RPBE + transition-state theory with a kT/h prefactor run on silicon dangling bond with three carbon back bonds near the interface between SiO2 and the polar surfaces of 4H-SiC, 0.8 Å into the 4H-SiC from interface 1, the Si face, (0001), of 4H-SiC against SiO2, total charge 0, reaction: Si• + H2S → Si-SH + H (remark: one path at one site in one model; more than one step, with one saddle converged; not checked against measurements) finished: log10 of the zero-point-corrected forward rate per second (at 125 °C) = -6.2, log10 of the zero-point-corrected forward rate per second (at 400 °C) = 1.8
r2SCAN + transition-state theory with a kT/h prefactor run on Ge dangling bond backed by two Si and one Ge near the interface of SiO2 on relaxed Si0.5Ge0.5(001), 0.5 Å into the Si0.5Ge0.5 from interface 2, total charge 0, reaction: Ge• + HF → Ge-F + H (remark: one path at one site in one model; the released atom ends up bonded, not free; not checked against measurements) finished: log10 of the zero-point-corrected forward rate per second (at 125 °C) = 1.3, log10 of the zero-point-corrected forward rate per second (at 400 °C) = 6.3, log10 of the zero-point-corrected reverse rate per second (at 125 °C) = -1.2, log10 of the zero-point-corrected reverse rate per second (at 400 °C) = 4.8
r2SCAN + transition-state theory with a kT/h prefactor run on non-defective Ga-O bond near the SiO2-on-GaN interface (polar faces), 0.0 Å into the GaN from interface 1, the Ga face, (0001), of GaN against SiO2, total charge 0, reaction: among the atoms of Ga-O + HF, a step that breaks Ga-O, Ga-F and O-H and forms Ga-F, Ga-O and O-H (remark: one path at one site in one model; a more direct path may be much lower; may include a change elsewhere in the stack; not checked against measurements) finished: log10 of the zero-point-corrected forward rate per second (at 125 °C) = 7.2, log10 of the zero-point-corrected forward rate per second (at 400 °C) = 9.8, log10 of the zero-point-corrected reverse rate per second (at 125 °C) = -1.1, log10 of the zero-point-corrected reverse rate per second (at 400 °C) = 4.8
HSE06 + transition-state theory with a kT/h prefactor run on Ge dangling bond backed by two Si and one Ge near the interface of SiO2 on relaxed Si0.75Ge0.25(001), 0.9 Å into the Si0.75Ge0.25 from interface 1, total charge 0, reaction: Ge• + HF → Ge-F + H (remark: one path at one site in one model; the released atom ends up bonded, not free; not checked against measurements) finished: log10 of the zero-point-corrected forward rate per second (at 125 °C) = -2.0, log10 of the zero-point-corrected forward rate per second (at 400 °C) = 4.3
HSE06 + transition-state theory with a kT/h prefactor run on O vacancy near the interface in HfO2/SiO2/Si(110), 2.0 Å into the amorphous SiO2 from interface 3, the second interface of SiO2 with HfO2, total charge +1, reaction: H in the O vacancy → the vacancy + H on a nearby anion (remark: one path at one site in one model; not checked against measurements) finished: log10 of the zero-point-corrected forward rate per second (at 125 °C) = -20.7, log10 of the zero-point-corrected forward rate per second (at 400 °C) = -6.7
HSE06 + transition-state theory with a kT/h prefactor run on Si DB with Si_2O backbonding near the Al2O3/Si(001) interface, 0.6 Å into the Si from interface 2, the lower (001) face of Si against Al2O3, total charge 0, reaction: Si-F + H2O → Si-OH + HF (remark: one path at one site in one model; an end point may not be fully relaxed; not checked against measurements) finished: log10 of the zero-point-corrected forward rate per second (at 125 °C) = -11.5, log10 of the zero-point-corrected forward rate per second (at 400 °C) = -1.3